Compound & System & Method & Remark & ΔE_elec of reaction [eV] & Gibbs reaction energy at 200 °C, all gases at 1 bar each [eV] & Gibbs reaction energy at 300 °C, all gases at 1 bar each [eV] & Gibbs reaction energy at 400 °C, all gases at 1 bar each [eV] \\
\hline
the reaction Ru(EtCp)2(g) + Al(CH3)3(g) → RuAl(s) + 2.12 cyclo[C(CHCH3)CHCHCHCH](g) + 7/10 H2(g) + 2.16 CH4(g) & - & RPBE//rev-vdW-DF2 & this method missed its lab check, putting depositions too far uphill & -0.22 & -2.32 & -2.71 & -3.09 \\
the reaction MoCp(CO)2(NO)(g) + 3/2 N2H4(g) → Mo(s) + 4 HCN(g) + 3 CO(g) + 7/2 H2(g) & - & optB88-vdW//rev-vdW-DF2 & this method missed its lab check, putting depositions too far uphill & 6.04 & -0.68 & -1.83 & -2.99 \\
the reaction Ru(cymene)(chd)(g) + 21 H2(g) → Ru(s) + 16 CH4(g) & chd: 1,3-cyclohexadiene, cymene: p-cymene & rev-vdW-DF2 & this method missed its lab check, putting depositions too far uphill & -15.88 & -10.60 & -10.12 & -9.57 \\
reaction Rh(C2H4)2(acac)(g) + 9/2 CH3OH(g) → Rh(s) + Hacac(g) + 9/2 HCHO(g) + 4 CH4(g) & Hacac: acetylacetone (enol), acac: acetylacetonate & rev-vdW-DF2 & this method missed its lab check, putting depositions too far uphill & 0.44 & -2.80 & -3.35 & -3.89 \\
the reaction 3/2 Mo(s) + MoCl5(g) → 5/2 MoCl2(s) & - & rev-vdW-DF2 & this method missed its lab check, putting depositions too far uphill & -3.11 & -1.89 & -1.65 & -1.41 \\
the reaction Ir(C2H4)2Cp(g) + 6 chd(g) → Ir(s) + 7 C6H6(g) + 7/2 H2(g) + 3 CH4(g) & chd: 1,3-cyclohexadiene & optB88-vdW//rev-vdW-DF2 & this method missed its lab check, putting depositions too far uphill & -5.82 & -10.31 & -11.06 & -11.83 \\
reaction 2 Ni(iPr-dad)2(g) + 1/2 Si2Cl6(g) → Ni2Si(s) + 2 iPr-dad(g) + 2 CH3CHCH2(g) + 2 CH2CCH2(g) + 4 HCN(g) + 5/2 H2(g) + 3 HCl(g) & iPr-dad: 1,4-diisopropyl-1,4-diazabutadiene & rev-vdW-DF2 & this method missed its lab check, putting depositions too far uphill & 13.55 & 1.70 & -0.42 & -2.54 \\
reaction Mo((CH3)3CN)2(N(CH3)2)2(g) + 4 SiH3Cl(g) → MoSi2(s) + (CH3)3CNH2(g) + CH3C(CH2)CH3(g) + 2 CH3NCH2(g) + 2 SiCl2(g) + 5 H2(g) + NH3(g) & - & rev-vdW-DF2 & this method missed its lab check, putting depositions too far uphill & 2.40 & -2.41 & -3.34 & -4.28 \\
conversion of one TaF5(g) with 5 Al(CH3)3(g) to Ta(s), releasing 5 Al(CH3)2F(g) and 5 CH3(g) & - & optB88-vdW//rev-vdW-DF2 & this method missed its lab check, putting depositions too far uphill & 7.00 & 3.82 & 3.24 & 2.66 \\
reaction Sc(Me-amd)Cp2(g) + 5/2 [AlCl3]2(g) + 7 H2(g) → Al3Sc(s) + Al(Me-amd)Cl2(g) + AlCp(g) + CpH(g) + 13 HCl(g) & Me-amd: N,N'-dimethylacetamidinate & r2SCAN+rVV10//rev-vdW-DF2 & this method missed its lab check, putting depositions too far uphill & 18.84 & 14.69 & 13.84 & 13.00 \\
the reaction Ni(iPr-dad)2(g) + 2 SiH3CH3(g) → NiSi2(s) + 8/3 CH3C(CH2)NH2(g) + 4/3 CH2CNH(g) + 11/3 C2H4(g) + 10/3 H2(g) & iPr-dad: 1,4-diisopropyl-1,4-diazabutadiene & r2SCAN+rVV10//rev-vdW-DF2 & this method missed its lab check, putting depositions too far uphill & 5.84 & -0.81 & -2.06 & -3.30 \\
reaction 5 Ni(tmeda)Cl2(g) + 3 AlI3(g) → Ni5Al3(s) + 4 tmeda(g) + 2 C2H2(g) + 2 HCN(g) + 9/2 I2(g) + 10 HCl(g) & tmeda: tetramethylethylenediamine & RPBE//rev-vdW-DF2 & this method missed its lab check, putting depositions too far uphill & 13.92 & 1.43 & -0.78 & -2.99 \\
the reaction NbI5(g) + 13/2 Si2H6(g) → NbSi2(s) + 5/4 SiI4(g) + 39/4 SiH4(g) & - & rev-vdW-DF2 & this method missed its lab check, putting depositions too far uphill & -2.79 & -4.35 & -4.64 & -4.90 \\
reaction Ir(acac)(CO)2(g) + Al(C2H5)3(g) → IrAl(s) + CH3C(O)CHCCH2(g) + 3 C2H4(g) + 2 CO(g) + H2(g) + H2O(g) & acac: acetylacetonate & optB88-vdW//rev-vdW-DF2 & this method missed its lab check, putting depositions too far uphill & 3.95 & -0.70 & -1.55 & -2.39 \\
reaction Co(CO)4(g) + 2 SiH4(g) → CoSi2(s) + 4 CO(g) + 4 H2(g) & - & rev-vdW-DF2 & this method missed its lab check, putting depositions too far uphill & 0.57 & -2.52 & -3.10 & -3.69 \\
the reaction 4 Ti(CH3)Cl3(g) + 5/2 [AlH(CH3)2]2(g) → TiAl2(s) + 3 TiCl4(g) + 3 Al(CH3)3(g) + 5 CH4(g) & - & r2SCAN+rVV10//rev-vdW-DF2 & this method missed its lab check, putting depositions too far uphill & -2.85 & -4.85 & -5.32 & -5.77 \\